Q: What does r²SCAN give for Y3LuS3O4 (space group Amm2, No. 38)?
A: The electron band mass is 0.36 mₑ.

Task: estimate the GLLB-SC result for Mg2Cd2SeTe3 (space group Amm2, No. 38).
Answer: electron band mass 0.17 mₑ

Task: estimate the AM05 result for BeMg2SeS2 (space group Cm, No. 8) (remark: doubtful).
Answer: electron band mass 0.43 mₑ

Task: estimate the PBEsol result for Sr2Sb2O2Te3 (space group C2/m, No. 12) (remark: doubtful: the gap is so narrow that the bands may be inverted).
Answer: electron band mass 0.30 mₑ

Q: What does OFR2 give for Cs2AgAuCl4F2 (space group Fmmm, No. 69)?
A: The electron band mass is 0.98 mₑ.

Task: estimate the LDA result for CaZrO3 (space group Cmcm).
Answer: electron band mass 0.77 mₑ

Task: estimate the rev-vdW-DF2 result for InGa5TeSeS4 (space group Cm).
Answer: electron band mass 0.15 mₑ

Task: estimate the LDA result for Ba2SrCaTe4 (space group P2/m) (remark: doubtful).
Answer: electron band mass 0.37 mₑ

Task: estimate the v2-sregTM result for ZnHgGe2P2As2 (space group P1, No. 1).
Answer: electron band mass 0.05 mₑ

Task: estimate the r2SCAN+D3(BJ) result for NaLiN6 (space group P2/m).
Answer: electron band mass 1.19 mₑ

Task: estimate the LDA result for KGaH2 (space group Cmcm, No. 63).
Answer: electron band mass 0.12 mₑ

Task: estimate the HSEsol+SOC result for a 2D slab of SnGeO3 (space group P2_1/c, No. 14) (1 layer).
Answer: electron band mass 0.65 mₑ

Q: What does rev-vdW-DF2 give for InSiS3 (space group P-31m, No. 162)?
A: The electron band mass is 0.19 mₑ.

Task: estimate the PBEsol+D3(BJ) result for Cs2As2P (space group Fmmm, No. 69).
Answer: electron band mass 0.50 mₑ

Q: What does HSE06 give for Cd3HgBeSTe4 (space group Pm, No. 6)?
A: The electron band mass is 0.12 mₑ.

Q: What does PBEsol give for InGaAl3As3Sb2 (space group C222, No. 21)?
A: The electron band mass is 0.06 mₑ.